Calculated properties

PbCaF6 in Fm-3m, #225 | LC-ωPBE | calculated max. energy gap near EF 11.82 eV | calculated HOMO-LUMO energy gap ΔEHL 11.82 eV
Bi2Au3KRb2 in R-3m, #166, point defect Sn_Bi, 1 out of 8 | HSE06 | calculated max. energy gap near EF 0.605 eV | calculated HOMO-LUMO energy gap ΔEHL 0.000 eV
LiSr3NbO6 in R-3c | RS-DDH | calculated max. energy gap near EF 5.530 eV | calculated HOMO-LUMO energy gap ΔEHL 5.530 eV
TeO2 in Ima2, #46, point defect N_O (site 2 of 3), 1 out of 32 | LDA | calculated max. energy gap near EF 1.843 eV | calculated HOMO-LUMO energy gap ΔEHL 0.134 eV [lab value: undoped TeO2 (α, P41212): optical gap 3.75 eV]
chalcopyrite GaAgSe2 in I-42d, #122 | DSH | calculated max. energy gap near EF 1.820 eV | calculated HOMO-LUMO energy gap ΔEHL 1.820 eV [lab value: band gap 1.83 eV]
CaIn2SnO6 in R3, neutral H interstitial, 30-atom cell | r2SCAN | calculated max. energy gap near EF 2.101 eV | calculated HOMO-LUMO energy gap ΔEHL 0.000 eV
rutile GeO2 in P42/mnm, #136, point defect Rh_Ge, 1 out of 8 | DD-RSH-CAM (remark: doubtful) | calculated max. energy gap near EF 3.736 eV [lab value: undoped GeO2 (rutile, P42/mnm): band gap 4.68 eV]
TlHCl2 in P21/m, In substituting for Tl, 1 in 8 | LDA | calculated max. energy gap near EF 2.889 eV | calculated HOMO-LUMO energy gap ΔEHL 2.889 eV